First-principles data

GLLB-SC gives the wurtzite ZnSe (10-10) surface [P6_3mc, hexagonal] (3.5 Å thick layer) a theoretical bandgap energy of 3.93 eV. In the lab, bulk ZnSe (wurtzite, P63mc) shows a band gap of 2.8 eV (0 K, direct).
PBE predicts that pyrite CoS2 has a DOS near EF (about ±0.4 eV) of 0.528 states/eV per atom, a spin polarization near EF of 33.67 % and a largest local spin magnetic moment μ_spin of 0.766 Bohr magnetons. As measured, it has an ordered moment of 0.9 μB (pyrite type, for Co, neutron diffraction and NMR).